Simulation summary

When TaZrCrMo3 (R3m) is calculated with HISS, the lowest Γ-point phonon frequency excluding acoustic modes (imaginary reported as negative) is 141.6 cm-1.

We ran DFT (LDA) on tetragonal Cd2La2Sb2N (I4/mmm, #139) and found that its volume per atom is 24.4 Å^3/atom.